First-principles data

calcium silver silicide (Ca3Ag4Si3) (space group Cmc21, orthorhombic) by r2SCAN => total magnetic moment per atom 0.00 μB/atom
titanium carbide (Ti4C) (space group R3m, rhombohedral) by r2SCAN => total magnetic moment per atom 0.00 μB/atom
IrOF4 (space group P-1, triclinic) by r2SCAN => total magnetic moment per atom 0.00 μB/atom
gadolinium oxide (Gd4O5) (space group C2, monoclinic) by r2SCAN => total magnetic moment per atom 3.33 μB/atom
La2ZnO4 (space group P4/nmm) by r2SCAN => total magnetic moment per atom 0.00 μB/atom
Fe15Ni17 (space group R-3m) by PBEsol => total magnetic moment per atom 1.54 μB/atom
bismuth ruthenium tantalum oxide (BiRuTaO7) (space group Pnma, orthorhombic) by r2SCAN+rVV10 => total magnetic moment per atom 0.00 μB/atom
hafnium boride (Hf2B) (space group Pnma, orthorhombic) by r2SCAN => total magnetic moment per atom 0.00 μB/atom
calcium magnesium oxide (Ca2MgO3) (space group Cmc21, orthorhombic) by r2SCAN => total magnetic moment per atom 0.00 μB/atom
calcium osmium hydride (Ca2OsH6) (space group Fm-3m, cubic) by r2SCAN => total magnetic moment per atom 0.00 μB/atom
lanthanum nickel arsenide (La5Ni2As) (space group P21/c, monoclinic) by r2SCAN => total magnetic moment per atom 0.00 μB/atom
copper oxide (Cu3O4) (space group Fm-3m, cubic) by SCAN => total magnetic moment per atom 0.14 μB/atom
YFeRu intermetallic (space group Imma, orthorhombic) by r2SCAN => total magnetic moment per atom 0.91 μB/atom
Be2AlPN4 (space group I-42m, tetragonal) by r2SCANh => total magnetic moment per atom 0.00 μB/atom
CaSiO2 (space group P-1, triclinic) by r2SCAN => total magnetic moment per atom 0.00 μB/atom
GeTaSe4 (space group Cmc21, orthorhombic) by r2SCAN+rVV10 => total magnetic moment per atom 0.00 μB/atom